PBE0 gives Sn₂Ge₂TeS₅ in No. 4 (remark: doubtful: it includes the strain energy of another functional's geometry) an alloy formation enthalpy from the P21/c parent compounds SnGeS₃ and SnGeTe₃ of 16.43 meV atom⁻¹.